Simulation summary

When Zr36ReAl17C18 (Amm2) is calculated with DFT (r2SCAN), the calculated bandgap energy is 0.00 eV.